Q: What does DFT-r2SCAN give for the N_{i}–Sc_{Al} pair in wurtzite aluminum nitride (space group P6_3mc) (charge -3, Cs symmetry, local vibrational mode: the 3rd highest of 3, mostly of atoms other than the defect's N)?
A: The harmonic wavenumber is 1054 cm-1, the harmonic wavenumber (72-site cell, one k-point) is 1043 cm-1, the harmonic wavenumber (¹⁵N in place of ¹⁴N at the defect's N) is 1052 cm-1 and the harmonic wavenumber (¹⁵N in place of ¹⁴N at an N 2.33 Å from the defect's N) is 1027 cm-1.